We ran SCAN on a neutral Y-on-Sc antisite (site 2 of 4) in YSc4AlN6 [Cm] (24-atom cell, from the pure elements) (remark: doubtful: it includes the strain energy of another functional's geometry) and found that its E_f is 1.02 eV. When Li substituting for In in InGaZnO4 [R3m] (1 in 4) is calculated with r²SCAN, the a is 3.305 Å, the cell length c is 26.01 Å and the volume change per atom is 0.625 %.